[r²SCAN+rVV10] monolayer-H-terminated 4H-SiC(0001̄), one H per surface C atom, after adsorbing 12.2 O per nm², cell area 0.98 nm² (remark: a rebuilt layer, which a real surface needn't reach; on the hexagonally stacked one of this polytype's two terraces; this method missed its lab check on level shifts): energy of the highest occupied electronic state in the slab's upper half, with the vacuum level at zero = -4.41 eV, local LUMO energy in the slab's upper half (vacuum level as zero) = -0.40 eV
[HSE06//r²SCAN+rVV10] GaN (101̄0) slab with every top Ga bonded to one OH and every top N to one H, after swapping 4.1 OH/nm² for Br, cell area 0.99 nm²: energy of the highest occupied electronic state in the slab's upper half, with the vacuum level at zero = -7.10 eV, local LUMO energy in the slab's upper half (vacuum level as zero) = -4.03 eV
[HSE06//r²SCAN+rVV10] α-quartz SiO2(10-10) with 7.6 vicinal silanols per nm², after adsorbing 1.5 HCl per nm², cell area 1.31 nm²: energy of the highest occupied electronic state in the slab's upper half, with the vacuum level at zero = -8.99 eV, local LUMO energy in the slab's upper half (vacuum level as zero) = -1.45 eV